Calculated properties

Formula, Space group, Theory, Heat of formation [eV per atom]
ordered Cd₀.₅Zn₀.₅S, "R3m, #160", PW91, -0.75